gamma-silicon nitride (space group Fd-3m), uniaxial strain ε = -0.8% along [110]
functional: PBEsol
strain energy: 1.091 meV/atom
longitudinal stress in uniaxial tension (+) or compression (−): -5.114 GPa